Calculated properties

Within DFT (PBEsol), a neutral Ta-on-In antisite (Ta_{In}) in wolframite InTaO4 in P2/c, #13 (24-atom supercell, elemental reference states) is found to have a defect formation energy of -0.6 eV.
Within DFT (PBE), phenacite-type Ge3N4 (0001) (4.7 Å thick) is found to have a nearest-neighbor distance averaged over all atoms of 1.802 Å, a distance between the top and bottom atomic planes of the slab of 3.831 Å and a min. internuclear distance of 1.744 Å.
Within DFT (PBEsol), tetragonal PbTiO3 in P4mm (remark: doubtful) is found to have a unit cell dimension c of 4.187 Å. Experiment gives it a = 3.904, c = 4.151 Å (tetragonal).
Within DFT (PBE), a neutral Ni interstitial (Ni_{i}) in Co3NiSi8 in I4/mmm, #139 (24-atom supercell, elemental reference states) (remark: doubtful: it includes the strain energy of another functional's geometry) is found to have a defect formation energy of 0.5 eV.
Within DFT (PBE), CoNiSi4 (101) in P4/mmm, #123 (9.2 Å thick) (remark: doubtful: it includes the strain energy of another functional's geometry) is found to have a specific surface energy of 1.2 J m-2.
A neutral Ru vacancy in marcasite-type RuP2 in Pnnm (24-atom cell, P-rich) was studied in PET-OMat-S (machine-learned potential), where its defect formation energy equals 2.2 eV.
An isolated sheet of Sb2Te3 in Pnma, #62 (2 ML) was studied in HSE03, where its computed lowest direct bandgap equals 0.830 eV.
ordered Ta0.5Nb0.5P (010) in Pc, #7 (14.1 Å thick) was studied in rev-vdW-DF2 (remark: doubtful: it includes the strain energy of another functional's geometry), where its specific surface energy equals 2.6 J m-2.